{"formula": "SrMgZn2Si2", "sg": "P-3m1", "xc": "PET-OMat-S (machine-learned potential)", "bulk modulus [GPa]": 52}
{"formula": "InGa4P4Sb", "sg": "Cm", "xc": "PET-OMAD-S (machine-learned potential)", "bulk modulus [GPa]": 68}